Calculated properties

polar orthorhombic (Pca21) Hf0.5Zr0.5O2 with Gd on 6.25% of the cation sites and compensating vacancies on 1.56% of the O sites, (001) film biaxially strained by +3%, one Hf15Zr15Gd2O63 SQS, P reversal in 32 f.u., lowest path found, path unconstrained / r2SCAN+rVV10 (remark: not checked against measurements; the path passes a structure below both polar states; its saddle is one of uniform reversal) / switching barrier: 20.2 meV per formula unit